Calculated properties

NiPt2Si6 (Immm) by r²SCAN -> G-modulus 32 GPa, elastic modulus 91 GPa
AlBeZnLiS4 (Pc) by G0W0 with spin-orbit coupling -> calculated E_gap 5.24 eV
Mg2Ba8Li6NF23 (Immm) by r²SCAN -> theoretical density 5.21 g/cm3, decomposition energy ΔEd (compound minus competing phases) 23 meV atom⁻¹, cohesive energy (E_coh) 5.01 eV/atom
InSi4S (R-3m) by optB86b-vdW -> calculated E_gap 0.86 eV